Simulation summary

| Formula | Symmetry | System | Method | Remark | Formation energy [eV] |
|---|---|---|---|---|---|
| SnPb | F-43m, no. 216 | neutral tin vacancy (V<sub>Sn</sub>), Pb-rich limit, 32-atom supercell | RPBE | - | 1.29 |
| AgCd2CCl | Pm | neutral Cl interstitial, 30-atom cell, from the pure elements | PET-OMat-S (machine-learned potential) | - | 0.63 |
| NbHfCN | R3m, no. 160 | neutral oxygen at an interstitial site (O<sub>i</sub>), 28-atom host supercell, chemical potentials taken from the elemental phases | LDA | doubtful: it includes the strain energy of another functional's geometry | -0.83 |
| NiCo<sub>2</sub>Si<sub>6</sub> | C2/m, no. 12 | neutral nickel vacancy (V<sub>Ni</sub>), 36-atom host supercell, chemical potentials taken from the elemental phases | r²SCAN | doubtful: it includes the strain energy of another functional's geometry | 2.82 |
| PdTa<sub>2</sub>S<sub>6</sub> | C2/m, no. 12 | neutral sulfur vacancy (V<sub>S</sub>) (site 1 of 3), 27-atom host supercell, chemical potentials taken from the elemental phases | rev-vdW-DF2 | - | 2.05 |
| fcc Ir | Fm-3m | neutral Ir interstitial, 27-atom cell, from the pure elements | SevenNet-l3i5 (machine-learned potential) | - | 8.68 |
| Mo<sub>2</sub>S<sub>2</sub>SeTe | P3m1, no. 156 | neutral antisite selenium on the sulfur sublattice (Se<sub>S</sub>) (site 1 of 2), -3% biaxial (0001) strain, 24-atom supercell, elemental reference states | r2SCAN+rVV10 | doubtful: it includes the strain energy of another functional's geometry | 0.62 |
| B2AsSb | R3m | neutral B vacancy (next to 3 As and 1 Sb), 28-atom cell, from the pure elements | r²SCAN | doubtful: it includes the strain energy of another functional's geometry | 1.74 |